- Na4Ba3N (P63/m): DFT-r2SCAN density 2.53 g/cm³, energy above competing phases 4 meV/atom, cohesive energy 2.14 eV/atom, states at Fermi level 0.52 per eV per atom
- BaLaCr2O6 (P4/mmm): r²SCAN+U density 6.68 g/cm³